V6IrNi (space group Pm-3), Co at the Ni position (Co(Ni)), substitution level 1/4; DFT-PBEsol; mean density of states in a window of roughly ±0.4 eV centred on EF 0.990 states/eV per atom
BaPtPd2 (space group C2/m); TM; mean density of states in a window of roughly ±0.4 eV centred on EF 0.625 states/eV per atom
AgSnBi (space group F-43m), Mg at the Ag position (Mg(Ag)), substitution level 1/8; DFT-r2SCAN; mean density of states in a window of roughly ±0.4 eV centred on EF 0.346 states/eV per atom
Ta3MoS6Se2 (space group Imm2), Bi at the Ta position (Bi(Ta)) (next to 4 S and 2 Se), substitution level 1/6; optB88-vdW (remark: doubtful: the cells may differ in a second way, such as a distortion that only some of them made, so their differences needn't come from the stated change); mean density of states in a window of roughly ±0.4 eV centred on EF 0.512 states/eV per atom
L12 Pt3Al, Mn at the Pt position (Mn(Pt)), substitution level 1/24; DFT-HSE06; mean density of states in a window of roughly ±0.4 eV centred on EF 0.414 states/eV per atom; spin polarization ratio near the Fermi energy 6.66 %; total magnetic moment per cell 5.096 Bohr magnetons; maximum spin magnetic moment on a single atom 4.299 Bohr magnetons
Ta2Pt9Al (space group P4/mmm), neutral C interstitial defect (C(i)), 24-site supercell; v2-sregTM; mean density of states in a window of roughly ±0.4 eV centred on EF 0.484 states/eV per atom
NiIn2Te4 (space group I-4), neutral Ni on the In site (Ni(In)) (site 1 of 2), 35-site supercell; DFT-PBEsol; mean density of states in a window of roughly ±0.4 eV centred on EF 0.697 states/eV per atom
Ba2Pt3PdGe4 (space group P-4m2), neutral Ba vacancy defect (v(Ba)), 30-site supercell; DFT-PBEsol; mean density of states in a window of roughly ±0.4 eV centred on EF 0.538 states/eV per atom
ZrPd5As (space group P4/mmm), neutral Zr vacancy defect (v(Zr)), 28-site supercell; DFT-PBEsol; mean density of states in a window of roughly ±0.4 eV centred on EF 0.294 states/eV per atom
Mg6VFeO8 (space group P4/mmm), neutral O vacancy defect (Va(O)) (next to 2 Fe and 4 Mg), 32-site supercell; DFT-PBEsol; mean density of states in a window of roughly ±0.4 eV centred on EF 0.318 states/eV per atom; spin polarization ratio near the Fermi energy -2.96 %; total magnetic moment per cell 11.4 Bohr magnetons; maximum spin magnetic moment on a single atom 2.912 Bohr magnetons
Hf2TaAlC3 (space group R3m); WC; mean density of states in a window of roughly ±0.4 eV centred on EF 0.362 states/eV per atom
Ba3AlSb2SO8 (space group P-1), close pair; DFT-HSE06; mean density of states in a window of roughly ±0.4 eV centred on EF 0.081 states/eV per atom
TiWMoAl (space group F-43m); DFT-r2SCAN; mean density of states in a window of roughly ±0.4 eV centred on EF 0.860 states/eV per atom
WAl5 (space group P6322), Re at the W position (Re(W)), doped with 12.5% rhenium; r²SCAN+SOC; mean density of states in a window of roughly ±0.4 eV centred on EF 0.195 states/eV per atom
MgCu2SnTe4 (space group P-42m); BLYP (remark: doubtful: the average over energy may be far from the value at the Fermi level itself, and can even change the other way); mean density of states in a window of roughly ±0.4 eV centred on EF 0.226 states/eV per atom
HfTaNb2S8 (space group C2/m); MS0; mean density of states in a window of roughly ±0.4 eV centred on EF 0.348 states/eV per atom